DFT results

| formula | symmetry | system | method | remark | result |
|---|---|---|---|---|---|
| F_ad on Rh(211) | - | - | detailed balance with unit sticking on optB88-vdW//rev-vdW-DF2 | the same calculation in rev-vdW-DF2 missed its lab check on binding energies | log10 of the desorption rate constant in s⁻¹ (200 °C) -30.7; log10 of the desorption rate constant in s⁻¹ (300 °C) -22.8; log10 of the desorption rate constant in s⁻¹ (400 °C) -17.3 |
| beta-Si3N4 (0001) (clean surface) | - | C atom (in C3H9Si; bonded to 3 H and Si; C-Si 1.86 Å) of the adsorbed product of the step SiMe3(NMe2) → SiMe3* + NMe2*, θ = 0.67 nm⁻² | r2SCAN ΔSCF on r2SCAN+rVV10 geometries | not checked against measurements; the surface is metastable, as it has a lower form; the product may have lower forms | core-level C 1s binding-energy shift (relative to C bonded to 3 H and Si in gaseous SiMe3(NMe2)) -0.50 eV; initial-state part of the C 1s shift (relative to C bonded to 3 H and Si in gaseous SiMe3(NMe2)) 0.81 eV; final-state (screening) part of the C 1s shift (relative to C bonded to 3 H and Si in gaseous SiMe3(NMe2)) -1.31 eV |
| amorphous 2:1:2 indium-gallium-zinc oxide | - | Zn atom (bonded to 4 O at 1.85 to 2.05 Å), quenched sample no. 2, free of defects | HSE06 on r2SCAN geometries | such values missed their lab check; a learned potential made the glass | quadrupole coupling C_Q of ⁶⁷Zn -25.6 MHz |
| a-In-Ga-O (cation ratio In:Ga = 3:1) | - | O atom (bonded to 3 In at 2.05 to 2.10 Å), quenched sample no. 2, free of defects | LAK on r2SCAN geometries | such values missed their lab check; a learned potential made the glass | quadrupole coupling C_Q of ¹⁷O 5.09 MHz |
| rupture of the W–O linkage of WO2(OH)-OWO2OH (a molecular model of WO3) in water on attack by HO2⁻ (whose O–O linkage stays intact) | - | with 3 extra explicit water molecules and 1 M etchant, route where the new group first attaches to the metal | r2SCAN-D4/SMD//B3LYP-D4 | this method missed its lab check; includes the metal's uptake of water; the metal may hold too few waters; forms with a further bridge, which can be much lower, were left out | Gibbs energy of the reactant complex relative to the separated reactants (25 °C) -101.7 kJ/mol; Gibbs energy of the first intermediate relative to the separated reactants (with the bond whole and a new group other than water on the metal, 25 °C) -98.2 kJ/mol; Gibbs energy of the second intermediate relative to the separated reactants (with the bond whole and a new group other than water on the metal, 25 °C) -97.9 kJ/mol; Gibbs energy of the product complex relative to the separated reactants (25 °C) -87.3 kJ/mol |
| 4H-SiC | - | Si antisite on the C site (SiC), C_k site, net magnetic moment 1 μB when the charge is +1 and 0 μB when it is 0 | DFT (r2SCAN) | such barriers missed their lab check, and real ones can be far lower | classical capture barrier from the configuration-coordinate curves (hole capture at charge 0) 0.03 eV; Marcus capture barrier (hole capture at charge 0) 0.03 eV |
| RuAl | Pm-3m | antisite disorder, long-range order parameter 0.75, where 1 is ordered and 0 random | DFT (PBEsol) | run without spin, though such a defect may be magnetic | density of states at the Fermi level 0.61 states/(eV atom); energy above the perfect crystal 0.129 eV/atom |
| wurtzite Al0.67Sc0.33N alloyed with Lu at 4.17% of the cation sites | - | zero external stress, random alloy modelled by one Al30Sc16Lu2N48 SQS | HSE06 on r2SCAN+rVV10 geometries | this method missed its lab check | computed band gap (counting any defect levels) 4.54 eV |
| Si | - | Cu in an interstitial position (Cu(i)) | r2SCAN with HSE06 band edges | a lower state may be missing | highest stable charge 1 e; lowest stable charge 0.00 e |
| wurtzite Al0.75Sc0.25N alloyed with Hf at 2.08% of the metal sites and C at 2.08% of the non-metal sites | - | zero external stress, random alloy modelled by one Al35Sc12HfCN47 SQS | DFT (PBEsol) | the same calculation in r2SCAN+rVV10 missed its lab check | electromechanical coupling kt² 20.6 % |
| diffusion of H toward the bulk at the Co/Si-terminated CoSi(100) surface | - | H at 1.3 at./nm², from its strongest binding site on the surface to its strongest within 2.15 Å below it, uncorrected for tunneling | RPBE + harmonic transition-state theory on rescaled rev-vdW-DF2 geometries and vibrations | not checked against measurements | log10 of the rate constant in s⁻¹ (200 °C) 2.3; log10 of the rate constant in s⁻¹ (300 °C) 4.2; log10 of the rate constant in s⁻¹ (400 °C) 5.5 |
| gas-phase dissociative ionization e⁻ + SeCl(OMe) → Se(OMe) + Cl⁺ + 2 e⁻ | - | - | PBE0-D3(BJ)//ωB97X-D3(BJ) | not checked against measurements | thermochemical threshold energy at 0 K 15.66 eV |